Simulation summary

[LDA] Bi₃O₆Sc (P2₁/c): calculated VBM–CBM gap = 2.25 eV
[HSE06] Be₂CdHgTe₄ (I-42m): volume = 28.3 A^3/atom